Simulation summary

When Ta on Ga's site in GaAlSb2 (P-4m2) (an ordered alloy) is calculated with DD-RSH-CAM (remark: spin-orbit coupling matters here, and is left out; less sure for a partly filled d or f shell), the ε(+1/0) − Ev is 0.18 eV and the Ec − ε(+1/0) is 0.98 eV.
When an extra Co atom in amorphous Hf2Si2O5N2 (mean over cells' lowest sites) is calculated with DFT (r2SCAN) (remark: not checked against measurements; a learned potential made the glass), the ε(+2/+1) − Ev is 1.84 eV, the ε(+1/0) − Ev is 2.18 eV and the ε(0/-1) − Ev is 2.59 eV.
When an arsenic-for-sulfur substitution in ordered GeSe0.75S0.25 (P-1, No. 2) (an ordered alloy) is calculated with DD-RSH-CAM (remark: may be too deep; this method missed its lab check), the ε(0/-1) − Ev is 0.20 eV.
When an aluminum-for-zirconium substitution paired with the hydrogen interstitial in ordered Hf0.5Zr0.5O2 (Pc, No. 7) (net spin 1 μB at charge +1 and 0 μB at charge 0) is calculated with DD-r2SCAN (remark: the same atoms are lower as another defect; the host itself traps this carrier about as well), the ε(+1/0) − Ev is 0.89 eV and the Ec − ε(+1/0) is 5.44 eV.
When a manganese-for-tin substitution in rutile tin(IV) oxide (P4_2/mnm, No. 136) (net spin 4 μB at charge +1 and 3 μB at charge 0) is calculated with HISS (remark: this method missed its lab check), the ε(+1/0) − Ev is 0.93 eV and the Ec − ε(+1/0) is 3.13 eV.
We ran DD-r2SCAN on Re on Mo's site in 2H-MoS2 (P63/mmc) (net spin 0 μB at charge +1 and 1 μB at charge 0) (remark: probably too deep) and found that its ε(+1/0) − Ev is 0.97 eV and its Ec − ε(+1/0) is 0.40 eV.
When a cobalt-for-aluminum substitution in α-aluminum(III) oxide (R-3c, No. 167) (net spin 0 μB at charge 0 and 1 μB at charge -1, in a metastable form at charge -1) is calculated with HISS (remark: a lower electronic state was found; this method missed its lab check), the ε(0/-1) − Ev is 4.17 eV and the Ec − ε(0/-1) is 5.28 eV.
We ran DD-RSH-CAM on a molybdenum-for-germanium substitution in ordered GeSe0.25S0.75 (P-1, No. 2) (an ordered alloy, on the 2i site with 3 S neighbours at a mean 2.44 Å) (remark: less sure for a partly filled d or f shell) and found that its ε(+1/0) − Ev is 0.83 eV and its Ec − ε(+1/0) is 0.74 eV.
When Sc_ad on free-standing ML 2H-MoTe2 is calculated with r2SCAN+rVV10 with spin–orbit coupling (remark: the same atoms are lower as another defect; such values missed their lab check), the ε(+1/0) − Ev is 0.65 eV, the Ec − ε(+1/0) is 0.39 eV, the ε(+1/0) vs. vacuum is -4.30 eV, the ε(0/-1) − Ev is 1.27 eV, the Ec − ε(0/-1) is -0.24 eV and the ε(0/-1) vs. vacuum is -3.67 eV.
We ran DD-r2SCAN on a sulfur-for-oxygen substitution paired with a sulfur-for-oxygen substitution in β-gallium sesquioxide (C2/m, No. 12) (in its lowest form at each charge) (remark: the pair may not be bound; its two charges lie on unlike sites or axes; not checked against measurements) and found that its ε(+2/0) − Ev is 2.81 eV, its pressure coefficient of ε(+2/0) − EV is 9 meV/GPa and its pressure coefficient of EC − ε(+2/0) is 36 meV/GPa.
When a silicon-for-oxygen substitution in cubic scandium sesquioxide (Ia-3, No. 206) is calculated with DD-RSH-CAM (remark: a charge may not be stable; the host's gap may be too wide), the ε(0/-1) − Ev is 5.85 eV, the Ec − ε(0/-1) is 1.43 eV, the ε(-1/-2) − Ev is 5.87 eV and the Ec − ε(-1/-2) is 1.41 eV.
We ran DD-RSH-CAM on the argon interstitial in orthorhombic yttrium(III) fluoride (remark: the carriers may be the host's own; a lower state may be missing; a charge may not be stable; the host's gap may be too wide; this method missed its lab check) and found that its ε(0/-2) − Ev is 11.49 eV, its Ec − ε(0/-2) is 2.03 eV, its ε(-2/-4) − Ev is 12.27 eV and its Ec − ε(-2/-4) is 1.25 eV.
When P on Si's site in ZrSiO4 (I41/amd) (net spin 0 μB at charge +1 and 1 μB at charge 0) is calculated with DD-r2SCAN (remark: one charge is never the lowest (negative U)), the ε(+1/0) − Ev is 6.58 eV and the Ec − ε(+1/0) is 1.09 eV.
We ran DD-RSH-CAM on a fluorine-for-arsenic substitution in ordered In0.25Al0.75As (P-43m, No. 215) (an ordered alloy) and found that its ε(+2/0) − Ev is 0.66 eV and its Ec − ε(+2/0) is 1.60 eV.
When a tungsten-for-indium substitution paired with a zinc-site vacancy in InGaZnO4 (indium gallium zinc oxide) (P2/m, No. 10) (with its cations ordered, on the In site with 6 O neighbours at a mean 2.19 Å, net spin 0 μB at charge +1 and 1 μB at charge 0) is calculated with HISS (remark: this method missed its lab check), the ε(+1/0) − Ev is 3.11 eV and the Ec − ε(+1/0) is 0.93 eV.
We ran DFT (r2SCAN) on a carbon-for-nitrogen substitution paired with a nitrogen antisite on the oxygen site in sinoite (disilicon dinitride oxide) (in its lowest form at each charge) (remark: not checked against measurements) and found that its ε(+1/0) − Ev is 0.24 eV, its pressure coefficient of ε(+1/0) − EV is 26 meV/GPa and its pressure coefficient of EC − ε(+1/0) is 41 meV/GPa.
When the cobalt interstitial in ordered Mg0.25Zn0.75Se (P-43m, No. 215) (an ordered alloy) is calculated with hybrid DFT (HSE06) (remark: a lower state may be missing; less sure for a partly filled d or f shell; the host's gap may be too narrow; this method missed its lab check), the ε(+2/+1) − Ev is 0.76 eV and the Ec − ε(+2/+1) is 1.88 eV.
We ran DFT (r2SCAN) on an extra Ge atom in silicon-rich hydrogenated amorphous silicon nitride (SiN:H) with 13% H (mean over cells' lowest sites) (remark: not checked against measurements; the glass is a bond-switching model; a charge between them is left out, as it didn't stay on the guest; inside a band) and found that its ε(+4/+2) − Ev is -0.69 eV.
When O_i defect in amorphous In-Ga-Zn oxide, cation ratio In:Ga:Zn = 10:1:1 (at a site where it rests at charge 0 as a peroxide ion, with O bonded to In at 2.17 Å, In at 2.21 Å, and O bonded to In at 2.16 Å, In at 2.24 Å) is calculated with hybrid DFT (HSE06) (remark: a learned potential made the glass; not checked against measurements, and a related check on crystals missed; one site in one model; includes a lasting rearrangement of the glass), the ε(0/-2) − Ev is 1.79 eV.
When Pd on Zr's site in monoclinic ZrO2 (P21/c) (net spin 0 μB at charge 0 and 1 μB at charge -1) is calculated with DFT (r2SCAN) (remark: this method missed its lab check), the ε(0/-1) − Ev is 1.78 eV and the Ec − ε(0/-1) is 2.38 eV.
When a gallium-for-magnesium substitution paired with a titanium-for-magnesium substitution in MgO (magnesium monoxide) (in its lowest form at each charge) is calculated with hybrid DFT (HSE06) (remark: the pair may not be bound; not checked against measurements), the ε(+2/+1) − Ev is 4.55 eV, the pressure coefficient of ε(+2/+1) − EV is 1 meV/GPa and the pressure coefficient of EC − ε(+2/+1) is 63 meV/GPa.
We ran hybrid DFT (HSE06) on Ni_S point defect in suspended monolayer 1T-SnS2 (remark: the same atoms are lower as another defect; such values missed their lab check) and found that its ε(+1/0) − Ev is 1.68 eV, its Ec − ε(+1/0) is 0.84 eV, its ε(+1/0) vs. vacuum is -5.76 eV, its ε(0/-1) − Ev is 2.14 eV, its Ec − ε(0/-1) is 0.38 eV and its ε(0/-1) vs. vacuum is -5.30 eV.
We ran hybrid DFT (HSE06) on an iron-for-lanthanum substitution in A-lanthanum sesquioxide (remark: less sure for a partly filled d or f shell; r2SCAN misplaces the host's 4f levels; the host's gap may be too narrow; this method missed its lab check) and found that its ε(-1/-2) − Ev is 4.40 eV and its Ec − ε(-1/-2) is 0.84 eV.
When a titanium-for-boron substitution in zinc-blende boron monophosphide (F-43m, No. 216) is calculated with DD-RSH-CAM (remark: less sure for a partly filled d or f shell; a lower state may be missing; a charge may not be stable; this method missed its lab check), the ε(0/-1) − Ev is 1.94 eV and the Ec − ε(0/-1) is 0.01 eV.
When a cerium-for-silicon substitution in alpha-trisilicon tetranitride (on the 6c site with 4 N neighbours at a mean 1.74 Å) is calculated with DD-RSH-CAM (remark: less sure for a partly filled d or f shell; the carriers may be the host's own; a charge may not be stable; not checked against measurements), the ε(+2/0) − Ev is 1.48 eV and the Ec − ε(+2/0) is 5.78 eV.
We ran hybrid DFT (HSE06) on an arsenic-for-aluminum substitution in AlN (aluminium nitride) (net spin 0 μB at charge 0 and 1 μB at charge -1) (remark: one charge is never the lowest (negative U)) and found that its ε(0/-1) − Ev is 4.65 eV and its Ec − ε(0/-1) is 0.95 eV.
We ran DFT (r2SCAN) on a manganese-for-gallium substitution paired with a sulfur-for-nitrogen substitution in GaN (gallium mononitride) (net spin 4 μB at charge +1 and 5 μB at charge 0, in a metastable form at charge +1) (remark: this method missed its lab check) and found that its ε(+1/0) − Ev is 1.00 eV and its Ec − ε(+1/0) is 1.37 eV.
When Si substitutional at the S site of freestanding single-layer GaS is calculated with dielectric-dependent range-separated hybrid r2SCAN (remark: such values missed their lab check), the ε(+1/0) − Ev is 0.79 eV, the Ec − ε(+1/0) is 3.50 eV, the ε(+1/0) vs. vacuum is -6.55 eV, the ε(0/-1) − Ev is 2.59 eV, the Ec − ε(0/-1) is 1.70 eV and the ε(0/-1) vs. vacuum is -4.75 eV.
When a lanthanum-for-hafnium substitution in t-hafnium(IV) oxide is calculated with r2SCAN with HSE06 band edges (remark: less sure for a partly filled d or f shell; the host's gap may be too narrow; set by a bond between the host's own atoms, which hardly bind the guest; this method missed its lab check), the ε(+1/-1) − Ev is 1.32 eV and the Ec − ε(+1/-1) is 5.05 eV.
We ran r2SCAN with HSE06 band edges on Re on Al's site in YAG (Y3Al5O12) (Ia-3d) (on the 16a site with 6 O neighbours at a mean 1.92 Å) (remark: spin-orbit coupling matters here, and is left out; less sure for a partly filled d or f shell; an unsure finite-size correction; the host's gap may be too narrow) and found that its ε(+3/+2) − Ev is 1.48 eV and its Ec − ε(+3/+2) is 4.77 eV.
We ran rev-vdW-DF2 on isolated Pt adatom on an unsupported 1T-PtS2 monolayer (remark: at one charge the adatom has sunk in, nearly as a split interstitial; such values missed their lab check) and found that its ε(-1/-2) − Ev is 2.49 eV, its Ec − ε(-1/-2) is -0.73 eV and its ε(-1/-2) vs. vacuum is -4.07 eV.
When a gold substitutional paired with a sulfur substitutional in Si (elemental silicon) (net spin 1 μB at charge 0 and 0 μB at charge -1) is calculated with DD-r2SCAN, the ε(0/-1) − Ev is 0.98 eV and the Ec − ε(0/-1) is 0.17 eV.